Within r²SCAN shifted to the HSE06 gap, Ca2HfTiN4 (P2/m) is found to have a computed absorption onset relative to the band gap of 0.82 eV, an energy at which direct absorption first reaches 10 per micrometre of 2.14 eV, a 589 nm absorption coefficient due to k-conserving transitions of 8.4 per μm and an ideal PCE at 0.5 μm absorber thickness (direct transitions only) of 13.8 %. BaLa2In2Se7 (No. 55) was studied in r²SCAN+rVV10, where its magnitude of C_Q(La) equals 36.1 MHz, its highest ν_NQR(La) equals 7.25 MHz, its main component V_zz of the EFG tensor at In equals 6.10 ×10²¹ V/m², its indium electric field gradient (EFG) asymmetry parameter equals 0.75, its magnitude of C_Q(In) equals 114 MHz and its highest ν_NQR(In) equals 18.1 MHz. Within r²SCAN, NiRh2Pt (No. 123) is found to have a ⟨q_Bader⟩(Ni) of 0.39 e, a ⟨q_Bader⟩(Rh) of 0.02 e and a ⟨q_Bader⟩(Pt) of -0.42 e. Ti5Nb2Au (No. 139) was studied in r²SCAN, where its shortest Ti–Au bond length equals 2.81 Å, its shortest Ti–Nb bond length equals 2.81 Å and its d_NN(Ti–Ti) equals 2.81 Å.